{"formula": "KPdF5", "sg": "C2/c", "xc": "r²SCAN", "mean Bader basin volume (K) [Å³]": 19.2, "mean Bader basin volume (Pd) [Å³]": 10.4, "mean Bader basin volume (F) [Å³]": 15.2}
{"formula": "orthorhombic Cu₂F₂O", "sg": "Ibam", "xc": "r2SCAN+U", "mean spins with what they induce (Cu) [μB]": 1}